| formula | symmetry | case | theory | remark | result |
|---|---|---|---|---|---|
| H_i defect in amorphous In-Sn-Zn oxide, cation ratio In:Sn:Zn = 1:1:1 | - | sample-averaged | HISS | a learned potential made the glass; the activation energy is too high, to judge by measurements on In-Ga-Zn oxides | long-range Em from the lowest-energy site in the +1 charge state 1.60 eV |
| the reaction Al(CH3)2Cl* → Al(CH3)2* + Cl* on Al-terminated Al3Ti(110) precovered with 8.6 Br per nm² | - | 1.4 nm² cell | r²SCAN+rVV10//rev-vdW-DF2 | the same calculation in rev-vdW-DF2 missed its lab check on clean surfaces' barriers; the surface itself rearranges; the layer rearranges into a lower form than its reference; the layer has a lower arrangement that the search missed; counts from the reactant's rearranged layer; the top may be too high, as its layer is in a higher form than the reactant's; may include a further rebuilding of the surface | transition-state energy relative to the adsorbed reactant 1.47 eV |
| sodium interstitial in amorphous TiB2 | - | relaxed from the largest voids, site-averaged | DFT-r2SCAN | this method missed its lab check; a learned potential made the glass; an estimate, as the glass settled further at some sites; the glass settled further at some sites; single hops understate the barrier to diffusion | E_sol at the saddle point of the easiest hop, referenced to bulk Na 5.10 eV |
| 2H-WSe2 | P63/mmc | Cl on Se's site, 2H polytype, at the measured lattice, charge +1, C3v symmetry, atom: the defect's Cl, with 3 W as neighbours | DFT-r2SCAN | - | single-atom spring constant k_max along the stiffest direction with all other atoms clamped 10.3 eV/Å²; intermediate principal value of the onsite force-constant tensor Φii (all other atoms clamped) 9.63 eV/Å²; lowest eigenvalue of the single-atom Hessian (all other atoms frozen) 9.39 eV/Å² |
| α-quartz SiO2(0001) with a geminal silanol density of 9.7 nm⁻² | - | band of the bend of OH bonded to Si (3 modes per cell) at the reacting site before the step O-H* + SiMe3(NMe2) → O-SiMe3* + HNMe2, supercell cross-section 1.4 nm² | DFT-PBEsol | not checked against measurements | infrared band strength per cell for out-of-plane polarisation 13 km/mol |
| amorphous In-Ga-Zn oxide (In:Ga:Zn = 3:1:1) | - | O atom (bonded to 3 In and 1 Zn; 2.97 Å from the defect) at an O vacancy with one H 4.0 Å away (charge -1; as H on metal; the missing O was bonded to 2 In and 2 Zn; the metals nearest to the vacant site are Ga at 1.6 Å, In at 1.6 Å, Zn at 2.1 Å, Ga at 3.2 Å and Zn at 3.4 Å) | HSE06 on r²SCAN geometries | such values missed their lab check; a learned potential made the glass; it may ionize in a larger cell; metals trap two of the electrons, and in HSE06 such forms are almost never as stable as charge +1 | ¹⁷O QCC (C_Q) 3.04 MHz |
| gaseous SiMe | - | name: methylsilicon | G0W0@ωB97X-D3(BJ)//ωB97X-D3(BJ) | not checked against measurements | BE of occupied level 1 (levels counted from the highest, degeneracies grouped) 7.2 eV; BE of occupied level 2 (levels counted from the highest, degeneracies grouped) 9.6 eV; BE of occupied level 3 (levels counted from the highest, degeneracies grouped) 10.0 eV; BE of occupied level 4 (levels counted from the highest, degeneracies grouped) 14.4 eV; BE of occupied level 5 (levels counted from the highest, degeneracies grouped) 14.6 eV; BE of occupied level 6 (levels counted from the highest, degeneracies grouped) 14.8 eV |
| transition structure for gas-phase silyl-group transfer between SiF4 and Si2Cl6 to form SiCl3SiF3 and SiCl3F | - | on the singlet surface | ωB97X-D3(BJ) | - | breaking silicon–fluorine bond distance 1.73 Å; Si-F Mayer bond order (breaking bond) 0.68; breaking Si–Si bond length 2.85 Å; Mayer bond order of the scissile Si–Si bond 0.45; d(Si–Si) of the forming bond 2.78 Å; Mayer bond order for the newly forming silicon–silicon bond 0.45 |
| LaAlO3 glass | - | reaction Al-O + NH3 → Al-NH2 + H-O of one molecule with one Al-O bond, at one 1.78 Å bond picked for a low transition state, with the attacked Al bonded to 4 O, and the leaving O to 2 Al and 2 La at angles of 99°, 109° and 136° to the bond, at the transition state | r²SCAN+rVV10 | a learned potential made the glass; other bonds change too | Bader charge on the attacked Al atom 2.49 e; q_Bader(leaving O) -1.48 e; atoms-in-molecules (AIM) net charge of the molecule's nitrogen -1.43 e; net Bader charge on the transferring H 0.58 e |
| boron monoarsenide (BAs) | F-43m | interstitial Li at the B core of the 30° Shockley partial, Burgers vector 1/6⟨112⟩, line along ⟨110⟩, glide plane (111), core structure: glide set, with its core atoms paired along the line, one defect per 13.5 Å of line | DFT-r2SCAN | - | dNN(Li), bulk, q = +1 2.12 Å; Löwdin charge of Li in the bulk, charge state +1 0.77 e |
| SiH2I2* → SiHI2* + H* on a RuSi(110) slab (CsCl type, Ru/Si-terminated) with a preadsorbed O coverage of 12.3 nm⁻² | - | cell cross-section 0.97 nm^2 | harmonic transition-state theory on RPBE//rev-vdW-DF2 | the surface itself rearranges; the layer rearranges into a lower form than its reference; it may split as it lands; the layer has a lower arrangement that the search missed; counts from the reactant's rearranged layer; the search may have missed a lower arrangement of the layer; may include a further rebuilding of the surface; the reactant is unbound in this method, so this means little | log10 kf(200 °C) in s⁻¹ -1.1; log10 kf(300 °C) in s⁻¹ 1.2; log10 kf(400 °C) in s⁻¹ 2.9 |
| Cl diffusion along the Σ13 (431)[-111] symmetric tilt grain boundary in fcc Cu | - | - | DFT-r2SCAN | this method missed its lab check | E_seg relative to the most stable bulk Cu site (negative = bound) -1.25 eV |
| oxidative addition reaction Ru(dmbd)(CO)2 + H2S → RuH(dmbd)(SH)(CO)2 in the gas phase | - | dmbd: 2,3-dimethylbutadiene | PBE0-D3(BJ)//ωB97X-D3(BJ) | the same calculation in ωB97M-V missed its lab check on transition metals' reaction enthalpies; a species has a lower, rearranged form; the path may end in a higher isomer of the product | ΔH of reaction at 298 K -75.5 kJ/mol |
| the reaction RhCp(CO)2* + O* → RhCp(CO)* + CO2* on Rh(100) | - | - | RPBE//rev-vdW-DF2 | this method puts whole depositions too far uphill; an adsorbate's ring lies on the surface, and has nearly left its metal; a ligand is bound by another atom than usual | ΔE of reaction with adsorbates at infinite separation 0.41 eV |
| gallium monoarsenide (GaAs) | F-43m | Mn on Ga's site at the Ga core of the perfect 60° dislocation, Burgers vector 1/2⟨110⟩, line along ⟨110⟩, glide plane (111), core structure: glide set, with a 5/7 ring and a single period, one defect per 16.0 Å of line | HSE06 on r²SCAN geometries | the same calculation in r2SCAN missed its lab check in Si; includes the potential of a charged line, which depends on the cell | Eb to the dislocation (Eb > 0 attractive), EF − E_VBM = 0.17 eV 0.64 eV; Eb to the dislocation (Eb > 0 attractive), EF − E_VBM = 1.08 eV 0.64 eV |
| gaseous GeCl3(NiPr2) | - | name: trichloro(diisopropylamino)germane | G0W0@ωB97X-D3(BJ)//ωB97X-D3(BJ) | - | BE of occupied level 7 (levels counted from the highest, degeneracies grouped) 12.5 eV; BE of occupied level 8 (levels counted from the highest, degeneracies grouped) 12.7 eV; BE of occupied level 9 (levels counted from the highest, degeneracies grouped) 13.1 eV; BE of occupied level 10 (levels counted from the highest, degeneracies grouped) 13.9 eV; BE of occupied level 11 (levels counted from the highest, degeneracies grouped) 14.1 eV; BE of occupied level 12 (levels counted from the highest, degeneracies grouped) 14.5 eV |